Simulation summary

formula  system  theory  remark  result
amorphous SiO2 with 4.1 OH per nm²  reaction O-H* + Hf(NMe2)4 → O-Hf(NMe2)3* + HNMe2 (Hf(NMe2)4 = tetrakis(dimethylamido)hafnium) at a full inhibitor layer of (dimethylamino)dimethyl(octyl)silane (bound by SiMe2(nOct)(NMe2) + H* → SiC10H23* + C2H7N; 2.8 per nm²), 1.45 nm² cell  r2SCAN+rVV10  an unconfirmed saddle; one patch of a glass that a learned potential made; the slab has a lower form  transition-state Bader charge of the reacting O atom -1.59 e; transition-state Bader charge of the reacting H atom 0.43 e; transition-state Bader charge of the reacting Hf atom 2.45 e; transition-state Bader charge of the reacting N atom -1.17 e
amorphous Al2O3 film surface with an areal OH density of 7.2/nm²  reaction O-H* + InCp → O-In* + CpH (InCp = (cyclopentadienyl)indium) at a full inhibitor layer of (dimethylamino)trimethylsilane (bound by SiMe3(NMe2) + H* → SiC3H9* + C2H7N; 2.7 per nm²), in-plane cell area 1.11 nm²  r2SCAN+rVV10  one patch of a glass that a learned potential made; the slab has a lower form  transition-state Bader charge of the reacting O atom -1.59 e; transition-state Bader charge of the reacting H atom 0.45 e; transition-state Bader charge of the reacting In atom 0.78 e; transition-state Bader charge of the reacting C atom -0.25 e
amorphous HfO2 with 6.7 OH per nm²  reaction Hf(NMe2)4 → HfC8H24N4(H)* (in which the surface's O-H bond parts, with what it took from the surface in brackets; Hf(NMe2)4 = tetrakis(dimethylamido)hafnium) at a full inhibitor layer of butanoic acid (bound by nPrCOOH + OH* → C4H7O2* + H2O; 5.0 per nm²), 1.19 nm² cell  r2SCAN+rVV10  a surface atom is drawn up, over an unknown barrier; an unconfirmed saddle; one patch of a glass that a learned potential made  transition-state Bader charge of the reacting O atom -1.23 e; transition-state Bader charge of the reacting H atom 0.46 e; transition-state Bader charge of the reacting N atom -1.18 e